DFT results

crystal  symmetry  case  functional  remark  result
FePtNi  P3m1, no. 156  (11-20)-oriented surface, 5.3 Å film  DFT (PBE)  -  mean nearest-neighbour (NN) spacing 2.450 angstrom; geometric slab thickness excluding atomic radii 4.049 angstrom; shortest interatomic distance 2.381 angstrom
BaSr<sub>2</sub>Ti<sub>3</sub>O<sub>9</sub>  P-3m1, no. 164  -  DFT (PBE)  doubtful  harmonic mean of the directional hole effective masses 1.182 m_0
Ni3Cl5Br  Cm  sheet, 2 layers  rev-vdW-DF2  -  mean nearest-neighbour (NN) spacing 2.399 angstrom; geometric thickness (center to center of the outermost atoms) 8.640 angstrom; mean spacing of neighbouring layers 5.817 angstrom
diamond-cubic Ge  Fd-3m  N substituting for Ge, 1 in 32  DFT (PBEsol)  -  electronic density of states near the Fermi level (within about 0.4 eV) 0.115 states/eV per atom